Calculated properties

Compound  Space group  System  Method  Remark  Defect formation energy [eV]
Mn6BGe2  P31m  neutral V_{Ge}, 27-site supercell, all Δμ = 0 relative to the elemental phases  PET-OMat-S (machine-learned potential)  -  2.30
NbLaBa2O6  P2_1/c  neutral V_{Ba}, 40-site supercell, all Δμ = 0 relative to the elemental phases  PBEsol  -  7.97
BiSr8Sb5  I-4  neutral V_{Sr} (site 2 of 2), 28-site supercell, all Δμ = 0 relative to the elemental phases  r2SCAN+SOC  doubtful: it includes the strain energy of another functional's geometry  3.59
Pd2BaP  I4_1/amd  neutral C_{i}, 32-site supercell, all Δμ = 0 relative to the elemental phases  r2SCAN  -  2.16
AlAu4ScMg2  R-3m  neutral V_{Al}, 32-site supercell, all Δμ = 0 relative to the elemental phases  OFR2  doubtful: it includes the strain energy of another functional's geometry  1.33
Pb8STe7  P-1  neutral Te-on-Pb antisite (site 4 of 4), 32-atom cell, from the pure elements  HSE06  -  1.85
AlAg4Au  Cmmm  neutral V_{Ag} (site 1 of 2), 36-site supercell, all Δμ = 0 relative to the elemental phases  r2SCAN  -  0.66
WCuBa2O6  I4/mmm  neutral V_{O} (5-fold site), 30-site supercell, all Δμ = 0 relative to the elemental phases  r2SCAN+D3(BJ)-ATM  -  3.97
Pt2VMoSe8  P2  neutral v_{Pt} (site 1 of 2), 24-site supercell, all Δμ = 0 relative to the elemental phases  r2SCAN+rVV10  -  2.41
Sn4Ge5Si7  P3m1  neutral Ge vacancy (site 5 of 5), 48-atom cell, from the pure elements  TM  doubtful: it includes the strain energy of another functional's geometry  1.05
ScYAsSe  R3m  neutral V_{Sc}, 28-site supercell, all Δμ = 0 relative to the elemental phases  HSE06  doubtful: it includes the strain energy of another functional's geometry  2.84
CmPd3  Pm-3m  neutral Pd_{Cm}, Cm-rich limit, supercell of 32 atoms  AM05  doubtful: it includes the strain energy of another functional's geometry  4.98
Sr2PdPt3Sb4  P-4m2  neutral Pd-on-Sb antisite (site 3 of 3), 30-atom cell, from the pure elements  HSE06  doubtful: it includes the strain energy of another functional's geometry  1.64
Zr5C4N  Immm  neutral C vacancy (site 2 of 2), 30-atom cell, from the pure elements  LDA  doubtful: it includes the strain energy of another functional's geometry  1.30
CdNa4As2  R-3m  neutral V_{Na} (10-fold site), 28-site supercell, all Δμ = 0 relative to the elemental phases  WC  doubtful: it includes the strain energy of another functional's geometry  1.85
TiTa3  P4/mmm  neutral Ta vacancy (next to 8 Ta), 32-atom cell, Ti-rich  r2SCAN+SOC  doubtful: it includes the strain energy of another functional's geometry  2.67
IrCu3  P63/mmc  neutral C interstitial, 24-atom cell, Cu-rich  MACE-MPA-0 (machine-learned potential)  -  0.79
Ag3Au13  Amm2  neutral V_{Ag} (next to 2 Ag and 10 Au), in the gold-rich limit, using a cell of 32 atoms  r2SCAN  -  0.46
AsTe2  P2_1  neutral V_{As} (site 1 of 2), in the arsenic-rich limit, using a cell of 36 atoms  rVV10  -  1.01
Zn3AuCa  C2/c  neutral V_{Au}, 30-site supercell, all Δμ = 0 relative to the elemental phases  SG4  doubtful: it includes the strain energy of another functional's geometry  1.65
Ta5HfC6  P4/mmm  neutral V_{Ta} (site 1 of 3), 48-site supercell, all Δμ = 0 relative to the elemental phases  PBEsol  -  4.58
Zn3Hg4MgS8  P3m1  neutral V_{Hg} (site 4 of 4), 48-site supercell, all Δμ = 0 relative to the elemental phases  PBEsol  -  2.42
Al2Ni3Pt4  C2/m  neutral V_{Ni} (next to 4 Al and 8 Pt), 36-site supercell, all Δμ = 0 relative to the elemental phases  PET-OMat-S (machine-learned potential)  -  0.57
MnCoPtAl  F-43m  neutral Al-on-Mn antisite, 32-atom cell, from the pure elements  SevenNet-0 (machine-learned potential)  -  -0.90